1. Ba₂Pd₂TeSeO₁₂ (space group No. 5): HSE03 electron effective mass m* 1.57 m0